Simulation summary

formula & case & theory & mixing energy relative to isostructural CrOCl and VOCl sheets [meV per atom] \\
\hline
V3CrO4Cl4 & sheet & SevenNet-0 (machine-learned potential) & 7.776 \\